Calculated properties

CuBaH3 (copper barium hydride) in Pm-3m | r2SCAN meta-GGA (remark: doubtful) | density of states within about 0.2 eV of the Fermi energy 0.050 states/eV per atom
intermetallic Ni3Fe in R-3m, +2% biaxial strain in the (0001) plane, other dimensions held | EAM (force field) | E_strain 10.23 meV atom⁻¹ | average in-plane stress (tensile positive) 6.928 GPa
CrF3 (chromium trifluoride) in R-3c, spins alternating (10-10) planes | DFT (PBEsol) | largest single-site spin moment (m_max) 2.660 μ_B | energy relative to the FM-initialized state -5.24 meV per Cr atom; vs measured: CrF3 (rhombohedral VF3 type, R-3c): ordered moment = 3 μB (for Cr, neutron diffraction)
intermetallic TiNb3Ru4 in Cmmm | PET-OMat-S (machine-learned potential) | cell volume per atom 16 A^3/atom